In3GaSe3S [P3m1] | PBE+D3(BJ) | computed minimum direct energy gap: 0.409 eV